At the PET-OMat-S (machine-learned potential) level, BaPdSb [P63/mmc] shows a ΔH_f of -0.9 eV per atom.
At the PBEsol level, ZrTi3N2 [No. 74] shows a ΔH_f of -1.4 eV per atom.
At the PET-OMat-S (machine-learned potential) level, ZrRuCoGa [No. 216] shows a ΔH_f of -0.5 eV per atom.
At the r2SCAN level, GdCuAl4Ge2 [No. 166] shows a ΔH_f of -0.4 eV per atom.
According to MACE-MPA-0 (machine-learned potential), AgCuBi2O2Se2 [No. 115] has a ΔH_f of -0.7 eV per atom.
At the PET-OMat-S (machine-learned potential) level, InAl4NSb4 [No. 160] shows a ΔH_f of 0.0 eV per atom.
According to vdW-DF2, SnPtS4 [No. 12] has a ΔH_f of -0.5 eV per atom.
At the LDA level, In4Se5S3 [No. 8] (Cm-ordered, unlike-pair fraction 40%) (remark: doubtful: it includes the strain energy of another functional's geometry) shows a ΔH_f of -0.4 eV per atom.
According to r2SCAN, Bi2TaVO8 [P2/c] has a ΔH_f of -2.2 eV per atom.
According to AM05, Ti5Te8 [C2/m] has a ΔH_f of -0.8 eV per atom.
According to MACE-MPA-0 (machine-learned potential), NbNi2Al5 [No. 139] has a ΔH_f of -0.5 eV per atom.
According to PET-OMat-S (machine-learned potential), Cs2AuRhCl6 [No. 225] has a ΔH_f of -1.2 eV per atom.
According to MACE-MPA-0 (machine-learned potential), Y5Ge2O12 [No. 12] has a ΔH_f of -3.1 eV per atom.
At the r2SCAN level, MgZn6Se5Te2 [No. 160] shows a ΔH_f of -0.8 eV per atom.
At the r²SCAN+rVV10 level, ScPd6Pb2 [P-62m] shows a ΔH_f of -0.5 eV per atom.
At the r²SCAN+D3(BJ) level, VWS3Se [P3m1] shows a ΔH_f of -1.0 eV per atom.